DFT results

With r2SCAN, we obtain for Ba2Ga3Sn (Pmm2, no. 25) a states at the Fermi level of 0.41 per eV per atom.